Computed values

VMo6S8 (space group P1) by r²SCAN => volume 18.0 Å³ per atom
GdHfTaO₆ (space group P2₁/c, no. 14) by r²SCAN => net magnetic moment 0.00 μB per atom
TcGaAl (space group P3₂12, no. 153), (0001) surface by r²SCAN (remark: on (0001), next to Tc) => barrier to splitting gaseous CH4 in r2SCAN 0.47 eV, barrier to splitting adsorbed CH4 in r2SCAN 0.64 eV, transition-state energy for splitting CH4 in r2SCAN 0.47 eV, energy of CH4's fragments side by side in r2SCAN 0.07 eV
rock-salt NbC (space group Fm-3m) by r²SCAN => density 7.74 g/cm³, energy above competing phases 8 meV/atom, cohesive energy 7.65 eV/atom, states at Fermi level 0.35 per eV per atom [measured: density = 7.785 g/cm³ (NaCl type, theoretical density), cohesive energy = 1570 kJ/mol (B1)]
Nb₁₁N₁₄ (space group P3₁, no. 144) by r²SCAN => formation energy -1.19 eV per atom
GeSiSb₂As₂ (space group P3m1, no. 156) by r²SCAN => volume 29.2 Å³ per atom
SrCa2Ru4Si4 (space group I4mm) by r²SCAN => shear modulus 46 GPa, Young's modulus 111 GPa
TiIrSi (space group F-43m, no. 216), (110) surface by r²SCAN => surface energy 1.82 J/m²
Be5O4Te (space group P-421m) by r²SCAN => volume 10.5 Å³ per atom
TaIr₇ (space group P-6m2, no. 187) by r²SCAN => shear modulus 219 GPa, Young's modulus 546 GPa
La₃AlO₆ (space group Pnma, no. 62), (121) surface by r²SCAN => ionization potential 5.07 eV
Ba6AgS5 (space group P-3m1), (01-14) surface by GGA-PBEsol => surface energy 0.34 J/m²